Crystal; Symmetry; Theory; Remark; Energy of mixing from SiGe and SiC in the F-43m structure [meV/atom]
Si₂GeC; P4̄m2, No. 115; DFT (LDA); doubtful: the cell and its end members may not have kept one structure; 418.2
Si₄GeC₃; P4̄3m, No. 215; PBE+D2; -; 385.1
Si₄Ge₃C; P4̄3m, No. 215; PET-MAD-S 1.6 (machine-learned potential); -; 264.3